Calculated properties

Task: estimate the PBEsol at r2SCAN's lattice result for C on Si's site next to Mg on Si's site in beta-Si3N4 (space group P63/m) (charge -2, C1 symmetry) (remark: further local modes may be missing).
Answer: length of the shortest C–N bond at the defect center 1.325 Å